| compound | symmetry | case | method | remark | result |
|---|---|---|---|---|---|
| Sr5MgIn4 | - | thin (110)-oriented layer, about 9 Å thick, with gallium in place of the outermost indium | HSE06 | - | density of states N(E) averaged over approximately E_F ± 0.2 eV 0.707 states/eV per atom |
| MgAg2Cu | No. 119 | (100) surface plane, thickness t = 9.8 Å | PBEsol | - | electron work function 4.06 eV |
| V2S | P4/nmm | - | rVV10 | - | average volume per atom 14.8 Å³/atom |
| Rb4AuBr3 | No. 65 | Va_Br^0 (site 2 of 2), relative to the pure elements, supercell of 32 atoms | r2SCAN+D3(BJ)-ATM | doubtful: it includes the strain energy of another functional's geometry | defect formation enthalpy ΔH_f 4.51 eV |
| PtAuAg2 | No. 25 | (110) surface plane, thickness t = 9.2 Å | PBEsol | - | surface energy γ 1.19 J m-2 |
| Ta2N | P-31m | Ru substituting for Ta, 1 in 18 | optB88-vdW | doubtful: it includes the strain energy of another functional's geometry | substitution energy 2.03 eV |
| ordered MgS0.5Se0.5 | No. 59 | (100) surface plane, thickness t = 5.6 Å | HSE06@PBE | - | calculated min. direct gap 1.400 eV |
| TiCu2Al | No. 225 | Hf_Ti, 1 in every 8 substituted | PET-OMAD-S (machine-learned potential) | - | substitution energy -0.01 eV |
| Ta2WMo | P4mm | - | LDA | doubtful: it includes the strain energy of another functional's geometry | formation enthalpy -0.09 eV atom⁻¹ |
| MgZn6S7 | R3m | neutral Zn vacancy (site 3 of 6), 42-atom cell, from the pure elements | PBEsol | doubtful | defect formation enthalpy ΔH_f 4.19 eV |
| SnGe5Te6 | No. 8 | Sn_Te^0 (site 5 of 6), 36-site supercell | r2SCAN-L | - | calculated max. energy gap near E_F 0.485 eV; calculated gap between the highest occupied and lowest unoccupied levels 0.000 eV |
| Sr3Zn2Sn2 | No. 71 | (100) surface plane, thickness t = 11.4 Å | r2SCAN | - | surface energy γ 0.85 J m-2 |
| LaCu2GaGe | No. 107 | Va_Cu^0, relative to the pure elements, supercell of 25 atoms | r2SCAN+SOC | doubtful: it includes the strain energy of another functional's geometry | defect formation enthalpy ΔH_f 0.99 eV |
| Y3PtPd2Sn3 | P-62m | (10-10) surface, 6.4 Å film | r2SCAN+SOC | - | density of states N(E) averaged over approximately E_F ± 0.2 eV 0.665 states/eV per atom |
| Co3Si | P63/mmc | Cr substituting for Co, 1 in 18 | PET-OMat-S (machine-learned potential) | - | substitution energy 0.24 eV |
| TaSnPtS6 | Cm | sheet, 2 layers | r2SCAN+rVV10 | - | electron work function 5.35 eV |
| TaAs2 | C2/m | Zr substituting for Ta, 16.7% Zr | N12 | - | calculated gap between the highest occupied and lowest unoccupied levels 0.000 eV |
| La3ZnIn2 | No. 164 | (10-10) surface plane, thickness t = 14.1 Å | HSE06 | - | calculated band gap E_g 0.00 eV |
| CsAsH | No. 12 | (010) surface plane, thickness t = 5.6 Å | LDA | doubtful: it includes the strain energy of another functional's geometry | surface energy γ 0.36 J m-2 |
| Pb2CdS2Se | No. 139 | - | HSEsol | - | density of states N(E) averaged over approximately E_F ± 0.4 eV 0.032 states/eV per atom |
| Hf3RuPd2 | No. 123 | (110) surface plane, thickness t = 6.8 Å | HSE06 | - | electron work function 4.00 eV |
| CaMgCu | No. 129 | - | r2SCAN | - | average volume per atom 23.1 Å³/atom |
| ordered ZnS0.75Te0.25 | No. 8 | O_i^0, relative to the pure elements, supercell of 32 atoms | HSE06 | - | defect formation enthalpy ΔH_f -0.04 eV |
| PtPd9Bi2 | No. 123 | Zn_Pd (site 2 of 4), 1 in every 18 substituted | HSE03 | - | density of states N(E) averaged over approximately E_F ± 0.4 eV 0.464 states/eV per atom |
| Hf5Fe4Zn | P4/mmm | (110) surface, 4.4 Å film | CHGNet 0.3.0 (machine-learned potential) | - | surface energy γ 1.16 J m-2 |
| BaSrScTiO6 | No. 216 | - | PBEsol | - | average volume per atom 13.0 Å³/atom |
| Hf5Zn | No. 65 | - | r2SCAN | - | density of states N(E) averaged over approximately E_F ± 0.2 eV 0.872 states/eV per atom |
| Ti3Cu2O | P4132 | Mn substituting for Cu, 1 in 8 | AM05 | doubtful: it includes the strain energy of another functional's geometry | substitution energy 0.47 eV |
| SnC | No. 166 | (11-20) surface plane, thickness t = 5.3 Å | r2SCAN | - | surface energy γ 0.61 J m-2 |
| CaBi2ZrO6 | No. 146 | Zr_Bi^0 (site 2 of 2), 30-site supercell | B1WC | - | calculated max. energy gap near E_F 1.757 eV; calculated gap between the highest occupied and lowest unoccupied levels 1.757 eV; total spin moment per cell 1 μ_B |
| MgLa2SiO6 | No. 87 | - | DD-RSH-CAM | - | calculated band gap E_g 5.92 eV |
| Cu2AlBSe4 | No. 82 | (100) surface plane, thickness t = 5.4 Å | PBEsol | doubtful: the cells may differ in a second way, such as a distortion that only some of them made, so their differences needn't come from the stated change | electron affinity (EA) 4.81 eV |